Computed values

ordered Mg₀.₅Cd₀.₅SnP₂ [I4̄, No. 82] by vdW-DF3-opt1 → mean atomic volume 25.1 Å³ per atom
CuY₂Ge [Amm2, No. 38] by HSE06 → bulk modulus B_0 75 GPa
GeO [P2₁3, No. 198] by CHGNet 0.3.0 (machine-learned potential) → mean atomic volume 16.3 Å³ per atom
ordered Cd₂As₀.₅P₀.₅At [I4̄, No. 82] by r2SCAN → mean atomic volume 34.2 Å³ per atom